Calculated properties

bare (-111) surface of monoclinic HfO$_{2}$, Hf atom (in C9H24HfN3; bonded to 3 N, and to 3 O of the surface) of the adsorbed product of the step Hf(NEtMe)4 → Hf(NEtMe)3* + NEtMe*, adsorbed at a surface density of 0.76 × 10¹⁴ per cm² by PBEsol ΔSCF on r2SCAN+rVV10 geometries (remark: its lab check passed, but had no case like this; the product may have lower forms; less sure for a transition metal in a compound) -> E$_{B}$(Hf 4f7/2) − E$_{B}$(substrate Hf 4f7/2) -0.38 eV
β-Si$_{3}$N$_{4}$ (0001) facet functionalized with NH$_{2}$ at 6.0/nm² and NH at 6.0/nm², Hf atom (bonded to 4 O, and to N of the surface) of intact adsorbed Hf(OEt)4, adsorbed at a surface density of 0.67 × 10¹⁴ per cm² by HSE06 ΔSCF on r2SCAN+rVV10 geometries (remark: not checked against measurements; less sure for a transition metal in a compound) -> core-level Hf 4f7/2 binding-energy shift (relative to Hf bonded to 4 O in gaseous Hf(OEt)4) -1.29 eV
SiO$_{2}$(0001) (α-quartz, 9.7 geminal silanols/nm²), Hf atom (bonded to 4 Cl, and to 2 O of the surface) of intact adsorbed HfCl4, adsorbed at a surface density of 0.70 × 10¹⁴ per cm² by HSE06 ΔSCF on r2SCAN+rVV10 geometries (remark: not checked against measurements; less sure for a transition metal in a compound) -> Hf 4f7/2 XPS peak shift in binding energy, referenced to Hf with 4 bonded Cl neighbours in HfCl$_{4}$ vapour -1.35 eV
0.5 ML O(3-fold hollow)/Mo(110)-(2×1), Hf atom (in C6H18HfN3; bonded to 3 N, and to 2 O of the surface) of reacted Hf(NMe2)4 (split into C6H18HfN3 (on Mo and O) and C2H6N (on Mo)), adsorbed at a surface density of 0.89 × 10¹⁴ per cm² by r2SCAN ΔSCF on r2SCAN+rVV10 geometries (remark: not checked against measurements; other products may be lower; less sure for a transition metal in a compound) -> core-level Hf 4f7/2 binding-energy shift (relative to Hf bonded to 4 N in gaseous Hf(NMe2)4, after adding the adsorbate-free surface's work function) 0.47 eV, initial-state part of the Hf 4f7/2 shift (relative to Hf bonded to 4 N in gaseous Hf(NMe2)4, after adding the adsorbate-free surface's work function) 2.30 eV, final-state (screening) part of the Hf 4f7/2 shift (relative to Hf bonded to 4 N in gaseous Hf(NMe2)4, after adding the adsorbate-free surface's work function) -1.83 eV